## nickel volume diffusion in crystalline fcc aluminum
r2SCAN results
remark: this method missed its lab check
activation energy including any defect formation: 1.75 eV

## hydroxylated monoclinic ZrO2(-111) with 4.5 bridging OH/nm², reaction O-H* + SiH2(NEt2)2 → O-SiH2(NEt2)* + HNEt2 (first ligand exchange), cell cross-section 1.33 nm² parallel to the surface
transition-state theory on ωB97M-V//r²SCAN+rVV10 results
remark: r2SCAN+rVV10 missed its lab check on barriers; a higher saddle may lie on the way; the products lie above the transition state
log10 of the rate constant of crossing the barrier in s⁻¹ (from the adsorbed state, 100 °C): 6.8
log10 of the rate constant of crossing the barrier in s⁻¹ (from the adsorbed state, 200 °C): 8.0
log10 of the rate constant of crossing the barrier in s⁻¹ (from the adsorbed state, 300 °C): 8.9
log10 of the rate constant of crossing the barrier in s⁻¹ (from the adsorbed state, 400 °C): 9.5

## gas-phase reaction IrCp(CO)(py) → IrCp(CO) + pyridine, py: pyridine
a collision-limit estimate on PBE0-D3(BJ) results
remark: not checked against measurements; a ground state's spin is unsure
log10 of an upper bound on the high-pressure rate constant in s⁻¹ (200 °C): 0.2
log10 of an upper bound on the high-pressure rate constant in s⁻¹ (300 °C): 3.6
log10 of an upper bound on the high-pressure rate constant in s⁻¹ (400 °C): 5.9

## CuAl2 in I4/mcm, V_Cu-V_Al divacancy
PBEsol results
remark: the same calculation in r2SCAN missed its lab check on diffusion in compounds
migration barrier (along c): 0.51 eV
activation energy of diffusion, formation plus migration (along c, stoichiometric crystal at 300 °C): 2.63 eV

## am-Ga2O3, O atom (bonded to 3 Ga; 2.68 Å from the defect) at an O vacancy (charge +2; the missing O was bonded to 3 Ga; nearest metals Ga at 2.2 Å, Ga at 2.3 Å, Ga at 2.7 Å, Ga at 3.3 Å and Ga at 3.8 Å)
r2SCAN results
remark: such values missed their lab check; a learned potential made the glass
quadrupole coupling C_Q of ¹⁷O: 5.49 MHz
field-gradient asymmetry η: 0.27

## amorphous SiC:H with a hydrogen content of 42 at.% (simulation cell Si40C44H60), one HCl molecule, most favorable site in one cell, center to nearest glass atom 2.93 Å before insertion, shortest contact after insertion 1.77 Å for H–H
PBE0-D3(BJ) on r²SCAN+rVV10 geometries results
remark: not checked against measurements; the glass is a bond-switching model; for the intact gas, which may also react with the glass
solution energy (from the free gas, negative if bound): -0.53 eV

## the gas-phase reaction Si(iPr)F3 → SiHF3 + propene
transition-state theory on ωB97M(2)//PBE0-D3(BJ) results
remark: not checked against measurements
log10 of the high-pressure rate constant in s⁻¹ (200 °C): -26.5
log10 of the high-pressure rate constant in s⁻¹ (300 °C): -19.5
log10 of the high-pressure rate constant in s⁻¹ (400 °C): -14.7

## ScPdSn in P-62c, structure optimized with r2SCAN
r²SCAN+SOC results
ballistic conductance per area (across the (0001) plane): 0.260 ×10¹⁵ S/m²
ballistic conductance per area (across the (10-10) plane): 0.116 ×10¹⁵ S/m²
ballistic conductance per area (across the (11-20) plane): 0.116 ×10¹⁵ S/m²
ballistic conductance per area (across the (10-11) plane): 0.199 ×10¹⁵ S/m²

## the gas-phase reaction Al(dmap)(CH3)2 → Al(CH3N(CH3)CHCH(CH3)O)(CH3) + CH4, dmap: 1-dimethylamino-2-propoxide
CCSD(T)//PBE0-D3(BJ) results
remark: the same calculation in ωB97M-V missed its lab check on main-group barriers
activation enthalpy at 298 K (one step): 265.3 kJ/mol

## Al substituting for Co at the coincidence interface of Si-terminated CoSi2(111) with Ta-terminated WC-type TaN(0001), most stable site, one solute atom per 0.86 nm², matched at 7:12 surface cells, rotated by 10.9°, TaN strained by -2.2% and -2.2%
r2SCAN results
remark: an idealized interface, with no sites tried inside the TaN
shortest Al-Si distance from the solute: 2.48 Å
shortest Al-Ta distance from the solute: 2.69 Å
Voronoi volume of the Al solute: 15.3 Å³

## gas-phase dissociation GeH3(NHMe) → GeH2(NHMe) + H
PBE0-D3(BJ)//ωB97X-D3(BJ) results
remark: not checked against measurements
bond dissociation energy at 0 K: 3.24 eV

## sinoite (Si2N2O), oxygen–silicon divacancy (VO–VSi), charge -1, spin 1/2, about C1 symmetry, nucleus: Si with 1 O at 1.64 Å and 3 N at 1.69 to 1.76 Å, 1.69 Å from the atom with the most spin
PBEsol on HSE06 geometries results
remark: the isotropic part lacks core polarization
isotropic ²⁹Si hyperfine coupling a: 24.7 MHz
axial ²⁹Si hyperfine coupling b (A∥ = a + 2b): -2.01 MHz

## bare Cu(111), C atom (in C8H8O2Ru; bonded to 2 H and 2 C; one of 2 alike) of reacted tricarbonyl(1,3-cyclohexadiene)ruthenium (split into C8H8O2Ru (on Cu) and CO (on Cu)), coverage 1.14 per nm²
RPBE ΔSCF on r²SCAN+rVV10 geometries results
remark: its lab check passed, but had no case like this; other products may be lower; the hole is probably overscreened in this small cell; a charge-transfer final state, so the main line may lie higher
core-level C 1s binding energy (from the Fermi level, calibrated to one measured line): 284.93 eV

## Ir(CO)3(ads) → Ir(CO)2(ads) + CO(ads) on Ir(211)
RPBE//rev-vdW-DF2 results
remark: this method puts whole depositions too far uphill
reaction energy (each species adsorbed separately): -0.87 eV

## Cl⁺ fragment ion production via e⁻ + IrF2Cl2 → IrF2Cl + Cl⁺ + 2e⁻ in the gas phase
r²SCAN-D4//ωB97X-D3(BJ) results
remark: not checked against measurements
thermochemical threshold energy at 0 K: 16.05 eV

## gaseous Ru(cod), name: (1,5-cyclooctadiene)ruthenium
PBE0-D3(BJ)//ωB97X-D3(BJ) results
remark: not checked against measurements
vertical ionization energy: 6.15 eV
adiabatic ionization energy: 6.06 eV

## am-In2O3, In atom (bonded to 5 O; 3.77 Å from the defect) at an O vacancy (charge +2; the missing O was bonded to 3 In; nearest metals In at 2.2 Å, In at 2.4 Å, In at 2.6 Å, In at 3.2 Å and In at 3.6 Å)
HSE06 on r²SCAN geometries results
remark: such values missed their lab check, which had only other elements; a learned potential made the glass
quadrupole coupling C_Q of ¹¹⁵In: -210 MHz

## pristine monoclinic HfO2(-111), surface Hf atom (bonded to 6 O, and to Cl of the adsorbate; 0.9 Å below the adsorbate-free surface's top heavy atom; one of 2 alike) beside intact adsorbed SiCl4, adsorbed at an areal density of 0.76/nm²
r²SCAN ΔSCF on r²SCAN+rVV10 geometries results
remark: its lab check passed, but had no case like this; at best metastable, as a reacted form is lower; less sure for a transition metal in a compound
core-level Hf 4f7/2 binding-energy shift (relative to the substrate's own line): 0.15 eV
initial-state part of the Hf 4f7/2 shift (relative to the substrate's own line): 0.09 eV
final-state (screening) part of the Hf 4f7/2 shift (relative to the substrate's own line): 0.06 eV

## the gas-phase dissociative ionization e⁻ + Ru(CO)3(N2) → Ru(CO)2(N2)⁺ + CO + 2 e⁻
PBE0-D3(BJ)//ωB97X-D3(BJ) results
remark: not checked against measurements
thermochemical threshold energy at 0 K: 9.10 eV

## TiSi2 in Cmcm, randomly placed interstitial O atoms, 3.0 per 100 lattice sites
PBEsol results
density: 4.08 g/cm³
volume change from the perfect crystal with as many sites (uncertain by 0.5 points or more): 2.6 %

## gas-phase reaction HfCpCl3 + SiF(OSiH3)3 → HfCpCl2F + SiCl(OSiH3)3, second reactant: a molecular model of a fluoride; surface modeled: silica
transition-state theory with Eckart tunneling on PW6B95-D3(BJ)//ωB97X-D3(BJ) results
remark: not checked against measurements; another of the model's groups binds in the highest saddle, which may lie too low
log10 of the rate constant in cm³ molecule⁻¹ s⁻¹ (100 °C, high-pressure limit): -24.5
log10 of the rate constant in cm³ molecule⁻¹ s⁻¹ (200 °C, high-pressure limit): -23.1
log10 of the rate constant in cm³ molecule⁻¹ s⁻¹ (300 °C, high-pressure limit): -22.2
log10 of the rate constant in cm³ molecule⁻¹ s⁻¹ (400 °C, high-pressure limit): -21.5

## 4H-SiC in P63mc, B–F defect pair (B(Si)–F(i)), 4H polytype, charge 0, Cs symmetry, local vibrational mode: the highest of 4
RPBE at r²SCAN's lattice results
remark: the structure may be metastable in r2SCAN; may lie within the host's longitudinal optical band
harmonic wavenumber: 950 cm-1

## Cu2O in Pn-3m, interstitial Ti, in the growth that favours it most, with chemical potentials relative to the elements of -6.86 eV for Ti
r²SCAN with HSE06 band edges results
remark: a lower state may be missing; an unsure finite-size correction; not checked against measurements
formation energy with Fermi level at valence band top (charge +3): 5.02 eV

## isolated system of one neutral iron atom and one neutral indium atom, head-on impact, CM-frame energies, lowest electronic state obtained
scalar-relativistic PBE0 results
remark: not checked against measurements
distance of closest approach (at 1000 eV): 0.611 Å
distance of closest approach (at 3000 eV): 0.4362 Å